At the PBEsol ΔSCF on r2SCAN+rVV10 geometries level, fluorine-terminated silicon (111) with one fluorine atom on each outermost silicon atom (remark: an idealized termination) shows a Si 2p3/2 binding energy (interior line, about 5 Å deep, referenced to the vacuum level, calibrated to one measured line) of 106.06 eV.